## alpha-quartz silica (space group P3221, No. 154), oxygen divacancy (V_{O}–V_{O}), total magnetic moment 1 μB for q = +1 and 0 μB for q = 0, metastable configuration at q = 0
r2SCAN results
remark: one charge is never the lowest (negative U); such values missed their lab check
emission linewidth at 0 K for electron capture by the +1 charge state: 0.62 eV
emission linewidth at 0 K for hole capture by the 0 charge state: 0.65 eV

## ordered Hf0.5Zr0.5O2 (space group Pc, No. 7), substitutional carbon impurity at the oxygen site (C_{O}), at an O site coordinated by 2 Hf and 2 Zr (mean distance 2.19 Å), magnetic moment 0 μB in charge state +2 and 1 μB in charge state +1, metastable configuration in charge state +2
r2SCAN results
remark: one charge is never the lowest (negative U); the host also self-traps holes; such values missed their lab check
emission linewidth at 0 K for hole capture by the +1 charge state: 0.51 eV

## β-gallium oxide, vacancy–sulfur complex (V_{O}–S_{O}), O sites with 3 Ga ligands, mean bond length 1.91 Å, and 3 Ga ligands, mean bond length 1.91 Å, net spin moment 0 μB when the charge is +2 and 1 μB when it is +1, metastable geometry at charge +2
HSE06 results
remark: one charge is never the lowest (negative U); one vibration describes it poorly; the host also self-traps holes; such values missed their lab check
emission linewidth at 0 K for hole capture by the +1 charge state: 0.47 eV

## wurtzite GaN (space group P63mc), Cd on Ga's site next to a vacancy of Ga, net spin 3 μB at charge -1 and 2 μB at charge -2
HISS results
remark: the spin is unsure; the pair isn't bound at some charges; such values missed their lab check
emission linewidth at 0 K for electron capture by the -1 charge state: 0.44 eV
emission linewidth at 0 K for hole capture by the -2 charge state: 0.42 eV

## 4H-SiC (space group P63mc), vacancy of Si next to interstitial H, on the hexagonal site of Si, net spin 2 μB at charge -1 and 1 μB at charge -2, in a metastable form at charge -2
r2SCAN results
remark: the spin is unsure; such values missed their lab check
emission linewidth at 0 K for hole capture by the -2 charge state: 0.36 eV

## monoclinic hafnium oxide, titanium–fluorine complex (Ti_{Hf}–F_{O}), O site with 3 Hf ligands, mean bond length 2.08 Å, net spin moment 1 μB when the charge is 0 and 2 μB when it is -1
DD-r2SCAN results
remark: the host also self-traps holes; such values missed their lab check
emission linewidth at 0 K for hole capture by the -1 charge state: 0.59 eV

## C (space group Fd-3m), Cl on C's site, net spin 1 μB at charge +2 and 2 μB at charge +1
HISS results
remark: the spin is unsure; such values missed their lab check
emission linewidth at 0 K for hole capture by the +1 charge state: 0.37 eV

## β-silicon nitride (space group P63/m, No. 176), vacancy–titanium complex (V_{N}–Ti_{Si}), nitrogen site having 3 silicon neighbours, mean distance 1.74 Å, excess of spin-up over spin-down worth 0 μB at charge -1 and 1 μB at charge -2, charge -1 relaxed to a metastable form
DD-r2SCAN results
remark: such values missed their lab check
emission linewidth at 0 K for electron capture by the -1 charge state: 0.54 eV
emission linewidth at 0 K for hole capture by the -2 charge state: 0.55 eV

## monoclinic zirconia (space group P21/c, No. 14), substitutional iridium impurity at the zirconium site (Ir_{Zr}), spin magnetic moments of 2 and 1 μB in charge states +1 and 0, respectively
DD-r2SCAN results
remark: the spin is unsure; such values missed their lab check
emission linewidth at 0 K for electron capture by the +1 charge state: 0.53 eV

## IGZO (InGaZnO4) (space group P2/m, No. 10), tungsten–hafnium complex (W_{In}–Hf_{In}), ordered cations, on the In site with 6 O neighbours (mean 2.19 Å) and the In site with 6 O neighbours (mean 2.19 Å), spin 1 μB at q = +3 and 2 μB at q = +2, metastable configuration at q = +3
HISS results
remark: the pair isn't bound at some charges; such values missed their lab check
emission linewidth at 0 K for hole capture by the +2 charge state: 0.49 eV

## α-alumina, hydrogen–silicon complex (H_{i}–Si_{Al}), total magnetic moment 1 μB for q = -1 and 0 μB for q = -2, metastable configuration at q = -2
r2SCAN results
remark: such values missed their lab check
emission linewidth at 0 K for hole capture by the -2 charge state: 0.81 eV